First-principles data

PdV [P4/nmm, No. 129], (001) facet, film thickness 17.8 Å by r2SCAN+D3(BJ)+SOC -> electron work function 4.83 eV
CoLaN<sub>3</sub> [C2/m, No. 12], (010) facet, film thickness 6.0 Å by HISS -> ionization energy 3.29 eV
Sn<sub>3</sub>CuAu [P-1, No. 2], (010) facet, film thickness 13.8 Å by HSEsol -> electron work function 4.38 eV
Ca2ScAgTe4 [P2/m], Cu substituting for Ca (site 2 of 2), 1 in 8 by r2SCAN -> substitutional energy 4.28 eV
Cs2TaBr2I4 [No. 12], (110) surface, 12.9 Å film by PBEsol -> mean NN distance 2.913 Å, film thickness measured between the outermost atomic centers 9.757 Å, minimum interatomic distance 2.537 Å
Bi<sub>2</sub>SSeI<sub>2</sub> [Pm, No. 6], two-dimensional structure, 3L by r2SCAN+rVV10 -> electron effective mass 0.25 m_e
BaIrRh2In4 [C2/m] by PET-OMat-S (machine-learned potential) -> V/N 23.1 A^3/atom
ordered CdHf<sub>0.5</sub>Ti<sub>0.5</sub>O<sub>3</sub> [R3, No. 146] by r2SCAN -> electron effective mass 0.97 m_e